DFT results

According to r²SCAN+rVV10, PaTm3Cs3S8 [R-3m, #166] has a net moment without 4f moments of 0.00 μB per formula unit.